{"compound": "Au", "space_group": "Fm-3m", "system": "vacancy-mediated jump of one Sb solute atom into an adjacent vacant Au site, 2.92 Å hop along (0, 0.5, 0.5) in fractional coordinates", "method": "PBEsol + a wind-force scattering model", "remark": "the same calculation in r2SCAN missed its lab check", "K (= Z*_w·ρ, j ∥ jump direction, negative along the electron flow) [uOhm cm]": -447}